[LDA] VN (space group Fm-3m, no. 225), in the NbN lattice: density of states within about 0.2 eV of the Fermi level = 1.227 states/eV per atom, mean Fermi velocity = 3.123 10⁵ m/s, spin polarisation near the Fermi level = 31.13 %, largest spin moment on one atom = 0.529 μB
[r2SCAN] Fe3Pt2Ni3 (space group Pmmm, no. 47), +1% equibiaxial strain in (010): density of states within about 0.2 eV of the Fermi level = 0.512 states/eV per atom, spin polarisation near the Fermi level = -42.60 %, largest spin moment on one atom = 3.200 μB
[PBE] zinc-blende HfN: density of states within about 0.2 eV of the Fermi level = 0.327 states/eV per atom, mean Fermi velocity = 7.348 10⁵ m/s, energy relative to the P63/mmc structure = 234.0 meV/atom
[WC] WC-type MoP: density of states within about 0.2 eV of the Fermi level = 0.385 states/eV per atom, mean Fermi velocity = 6.296 10⁵ m/s
[SCAN] TaHfC2 (space group P-6m2, no. 187): density of states within about 0.2 eV of the Fermi level = 0.267 states/eV per atom, mean Fermi velocity = 6.478 10⁵ m/s
[PBE] ScNbNi2 (space group Pm, no. 6), uniaxial strain ∥ [001]: +3%: density of states within about 0.2 eV of the Fermi level = 0.797 states/eV per atom, mean Fermi velocity = 1.979 10⁵ m/s, energy relative to the unstrained cell = 2.191 meV/atom, uniaxial stress, positive in tension = 1.894 GPa
[PBE] Ru2N (space group R-3m, no. 166): density of states within about 0.2 eV of the Fermi level = 1.085 states/eV per atom, mean Fermi velocity = 4.293 10⁵ m/s
[PBEsol] HfW (space group Pm-3m), +1.6% biaxial strain in the (110) plane: density of states within about 0.2 eV of the Fermi level = 1.563 states/eV per atom, mean Fermi velocity = 5.001 10⁵ m/s, energy relative to the unstrained cell = 7.743 meV/atom, mean in-plane stress, positive in tension = 3.915 GPa